compound  theory  remark  binding energy to the surface (negative if bound) [eV]  formation energy referenced to gas-phase CH4, H2O and H2 [eV]
CH2CHCHO adsorbed on Rh(111)  RPBE//rev-vdW-DF2  the same calculation in rev-vdW-DF2 missed its lab check  -0.77  4.07